Calculated properties

At the r²SCAN on r²SCAN+rVV10 geometries level, a surface F atom (bonded to Al, and to Hf of the adsorbate; 0.2 Å below the adsorbate-free surface's top heavy atom; one of 2 alike) beside intact adsorbed HfCl4 on AlN(0001) with 3/4 ML of F (1 ML = one per top-layer Al atom) (adsorbed at an areal density of 1.00/nm²) (remark: the slab has an unscreened polarization field; a bond of the surface opens) shows a Bader charge on F in the ground state of -0.84 e, a final-state Bader charge of F, including the core-hole charge of -0.06 e and an initial-state F 1s CLS range over like atoms (max − min) of 0.05 eV.